Calculated properties

Sc2Pd3PtZn3 (Cm) by PBEsol -> mean density of states in a window of roughly ±0.4 eV centred on E_F 0.348 states/eV per atom, formation energy referenced to the C2/m phases of Sc₂Pt₄Zn₃ and Sc₂Pd₄Zn₃ -8.520 meV/atom